When a surface Co atom (bonded to 2 H and 9 Co; 0.1 Å above the adsorbate-free surface's top heavy atom) beside reacted Si2H6 (split into H4Si2 (on Co) and 2 × H (on Co)) on clean Co(0001) surface (coverage 1.19 per nm²) is calculated with RPBE ΔSCF on r2SCAN+rVV10 geometries (remark: its lab check passed, but had no case like this; its calibration, in a metal, may not carry over; other products may be lower; about the mean of a spin-split line), the binding energy of the Co 2p3/2 photoemission line (zero at the Fermi level, calibrated using one measured line) is 778.14 eV.

When a surface Co atom (bonded to 7 Si, and to O of the adsorbate; 0.5 Å below the adsorbate-free surface's top heavy atom) beside reacted CF3COOH (split into OH (on Co and Si) and C2F3O (on Co and Si)) on clean CoSi2(111) surface with Si–Co–Si trilayer termination (coverage 0.91 per nm²) is calculated with PBEsol ΔSCF on r2SCAN+rVV10 geometries (remark: its lab check passed, but had no case like this; its calibration, in a metal, may not carry over; other products may be lower), the binding energy of the Co 2p3/2 photoemission line (zero at the Fermi level, calibrated using one measured line) is 778.28 eV.